{"compound": "Cs2Na2SeTe", "space_group": "P4mm", "method": "PET-OMat-S (machine-learned potential)", "formation energy [eV per atom]": -1.07}